Simulation summary

Q: What does PBEsol+DMFT give for Fe$_{2}$Cu$_{2}$Sr$_{3}$O$_{5}$S$_{2}$ (I4/mmm) (+2% biaxial strain in the (001) plane)?
A: The largest lasting moment of a d shell in the paramagnet is 4.657 μB and the largest instantaneous moment of a d shell is 4.689 μB.